[PBE0-D3(BJ)//ωB97X-D3(BJ)] F-loss channel forming GeF2⁻ in DEA to gaseous GeF3 (remark: not checked against measurements): Eth (thermochemical, 0 K) = 2.02 eV
[ωB97M-V//ωB97X-D3(BJ)] gas-phase dissociative electron attachment e⁻ + PhNMe2 → C7H8N⁻ (SMILES C[N]c1ccccc1) + CH3, parent molecule: N,N-dimethylaniline (remark: not checked against measurements): Eth (thermochemical, 0 K) = 1.46 eV
[r²SCAN-D4//ωB97X-D3(BJ)] gas-phase dissociative ionization e⁻ + Zr(NEtMe)2 → Zr(NEtMe) + NEtMe⁺ (rearranged) + 2 e⁻ (remark: not checked against measurements; a ground state's spin is unsure): Eth (thermochemical, 0 K) = 9.21 eV
[CCSD(T)//ωB97X-D3(BJ)] electron-impact dissociative attachment of PHCl gas forming PH and Cl⁻ (remark: not checked against measurements): Eth (thermochemical, 0 K) = -0.30 eV
[PBE0-D3(BJ)//ωB97X-D3(BJ)] gas-phase ion-pair formation e⁻ + SiMe3(OAc) → SiMe2(OAc)⁺ + CH3⁻ + e⁻ (remark: not checked against measurements): Eth (thermochemical, 0 K) = 9.15 eV
[CCSD(T)//ωB97X-D3(BJ)] gas-phase dissociative ionization e⁻ + Sb(vinyl)Cl2 → SbCl2 + C2H3⁺ + 2 e⁻ (remark: not checked against measurements): Eth (thermochemical, 0 K) = 11.46 eV
[B2GP-PLYP-D3(BJ)//ωB97X-D3(BJ)] the gas-phase dissociative electron attachment e⁻ + Si(NC4H8) → Si + NC4H8⁻, ligand: pyrrolidino (remark: not checked against measurements): Eth (thermochemical, 0 K) = 3.36 eV
[B2GP-PLYP-D3(BJ)//ωB97X-D3(BJ)] electron-capture-induced dissociation of vapor-phase Co(O2CH) into O2CH and Co⁻ (remark: not checked against measurements; spin-contaminated; an electronic state is unsure): Eth (thermochemical, 0 K) = 2.66 eV
[PBE0-D3(BJ)//ωB97X-D3(BJ)] H-loss channel forming SiI⁻ in DEA to gaseous SiHI (remark: not checked against measurements): Eth (thermochemical, 0 K) = 1.32 eV
[ωB97M-V//ωB97X-D3(BJ)] gas-phase EI fragmentation pathway SiF(OH) + e⁻ → [SiF]⁺ + OH + 2e⁻ (remark: not checked against measurements): Eth (thermochemical, 0 K) = 12.72 eV
[ωB97M-V//ωB97X-D3(BJ)] gas-phase dissociative electron attachment e⁻ + TeHEt → TeEt + H⁻ (remark: not checked against measurements): Eth (thermochemical, 0 K) = 1.92 eV
[r²SCAN-D4//ωB97X-D3(BJ)] the gas-phase ion-pair formation e⁻ + BF3(SMe2) → BF3⁻ + Me2S⁺ + e⁻ (remark: not checked against measurements): Eth (thermochemical, 0 K) = 9.27 eV
[r²SCAN-D4//ωB97X-D3(BJ)] gas-phase ion-pair formation e⁻ + HfCl3(NMe2) → HfCl3⁺ + NMe2⁻ + e⁻ (remark: not checked against measurements): Eth (thermochemical, 0 K) = 11.40 eV
[r²SCAN-D4//ωB97X-D3(BJ)] gas-phase dissociative ionization e⁻ + GeCl2(OiPr) → GeCl2⁺ + OiPr + 2 e⁻ (remark: not checked against measurements): Eth (thermochemical, 0 K) = 11.80 eV
[B2GP-PLYP-D3(BJ)//ωB97X-D3(BJ)] F-loss channel forming MoF2Cl3⁻ in DEA to gaseous MoF3Cl3 (remark: not checked against measurements): Eth (thermochemical, 0 K) = -0.67 eV
[r²SCAN-D4//ωB97X-D3(BJ)] production of OH⁻ plus RuCl3 by dissociative attachment of a free electron to vapor-phase RuCl3(OH) (remark: not checked against measurements): Eth (thermochemical, 0 K) = 1.03 eV
[CCSD(T)//ωB97X-D3(BJ)] gas-phase dissociative electron attachment e⁻ + SbH2(NEtMe) → SbH2⁻ + NEtMe (remark: not checked against measurements): Eth (thermochemical, 0 K) = 0.72 eV
[ωB97M-V//ωB97X-D3(BJ)] gas-phase dissociative electron attachment e⁻ + RuMeF2 → RuMeF⁻ + F (remark: not checked against measurements; a structure keeps a stray imaginary mode): Eth (thermochemical, 0 K) = 2.82 eV
[ωB97M-V//ωB97X-D3(BJ)] O-loss channel forming Te(OH)⁻ in DEA to gaseous TeO(OH) (remark: not checked against measurements): Eth (thermochemical, 0 K) = 1.92 eV
[PBE0-D3(BJ)//ωB97X-D3(BJ)] gas-phase dissociative ionization e⁻ + InCl2(Me-amd) → InCl(Me-amd)⁺ + Cl + 2 e⁻, Me-amd: N,N'-dimethylacetamidinato (remark: not checked against measurements): Eth (thermochemical, 0 K) = 10.36 eV
[r²SCAN-D4//ωB97X-D3(BJ)] electron-impact dissociative attachment of SnH(OH)2 gas forming Sn(OH)2 and H⁻ (remark: not checked against measurements): Eth (thermochemical, 0 K) = 0.34 eV
[PBE0-D3(BJ)//ωB97X-D3(BJ)] gas-phase dissociative electron attachment e⁻ + GeCpCl3 → GeCpCl2⁻ (rearranged) + Cl (remark: not checked against measurements): Eth (thermochemical, 0 K) = 0.50 eV
[ωB97M-V//ωB97X-D3(BJ)] gas-phase dissociative ionization e⁻ + V(O)Me2 → VMe2 + O⁺ + 2 e⁻ (remark: not checked against measurements; unsure, as CCSD(T) disagrees): Eth (thermochemical, 0 K) = 20.01 eV
[ωB97M-V//ωB97X-D3(BJ)] the gas-phase dissociative ionization e⁻ + RhMeF2 → RhF2 + CH3⁺ + 2 e⁻ (remark: not checked against measurements): Eth (thermochemical, 0 K) = 11.46 eV
[PBE0-D3(BJ)//ωB97X-D3(BJ)] the gas-phase dissociative electron attachment e⁻ + InMe(NHtBu) → In(NHtBu)⁻ + CH3 (remark: not checked against measurements): Eth (thermochemical, 0 K) = 0.63 eV
[ωB97M-V//ωB97X-D3(BJ)] the gas-phase ion-pair formation e⁻ + WCl3Br2 → WCl3Br⁺ + Br⁻ + e⁻ (remark: not checked against measurements): Eth (thermochemical, 0 K) = 6.84 eV
[ωB97M-V//ωB97X-D3(BJ)] the gas-phase dissociative electron attachment e⁻ + Hf(O)H → HfO + H⁻ (remark: not checked against measurements): Eth (thermochemical, 0 K) = 1.40 eV
[B2GP-PLYP-D3(BJ)//ωB97X-D3(BJ)] gas-phase EI fragmentation pathway Ru(OH)2 + e⁻ → [Ru(OH)]⁺ + OH + 2e⁻ (remark: not checked against measurements): Eth (thermochemical, 0 K) = 11.62 eV
[PBE0-D3(BJ)//ωB97X-D3(BJ)] the gas-phase dissociative ionization e⁻ + ZnHEt → ZnEt⁺ + H + 2 e⁻ (remark: not checked against measurements): Eth (thermochemical, 0 K) = 10.14 eV
[r²SCAN-D4//ωB97X-D3(BJ)] gas-phase dissociative electron attachment e⁻ + SnEtCl2 → SnEtCl⁻ + Cl (remark: not checked against measurements): Eth (thermochemical, 0 K) = 1.49 eV
[ωB97M-V//ωB97X-D3(BJ)] gas-phase dissociative electron attachment e⁻ + SeH(NEtMe) → SeH⁻ + NEtMe (remark: not checked against measurements): Eth (thermochemical, 0 K) = -0.12 eV
[B2GP-PLYP-D3(BJ)//ωB97X-D3(BJ)] gas-phase dissociative ionization e⁻ + InMe2(NMe2) → InMe2 + NMe2⁺ + 2 e⁻ (remark: not checked against measurements; a ground state's spin is unsure; the ion is taken intact, though it has a lower isomer): Eth (thermochemical, 0 K) = 11.53 eV